| compound | case | method | remark | log10 of the site-normalized net reaction rate in s⁻¹ at 150 °C, with competing channels neglected | log10 of the site-normalized net reaction rate in s⁻¹ at 250 °C, with competing channels neglected | log10 of the site-normalized net reaction rate in s⁻¹ at 350 °C, with competing channels neglected | log10 of the site-normalized net reaction rate in s⁻¹ at 450 °C, with competing channels neglected |
|---|---|---|---|---|---|---|---|
| a-SiO$_{2}$ with a surface OH coverage of 4.1 per nm² | reaction O-H* + Hf(NEtMe)4 → O-Hf(NEtMe)3* + HNEtMe (with further changes of bonds; Hf(NEtMe)4 = tetrakis(ethylmethylamido)hafnium), 1.45 nm² surface unit cell, gas-phase pressure of 10 Pa | transition-state theory on optB88-vdW//r²SCAN+rVV10 | r2SCAN+rVV10 missed its lab check on sticking probabilities; an upper limit; no saddle was found; one patch of a glass that a learned potential made; other bonds change too; the slab has a lower form | 4.1 | 4.1 | 4.0 | 4.0 |